Computed values

| compound | case | theory | remark | IR intensity per cell summed over both in-plane directions [km/mol] |
|---|---|---|---|---|
| clean Si(111)-2×2 with adatoms | band of the rock of CH3 bonded to Si (mixed with the wag of SiH2 bonded to C and Si; 2 modes per cell) at the reacting site after the step SiH3CH3(g) → SiH2CH3* + H* (at an adatom and the nearest rest atom (bare Si and bare Si)), 1.5 nm² cell | GGA-PBEsol | not checked against measurements; the product may have lower forms; rough, from few k-points | 51 |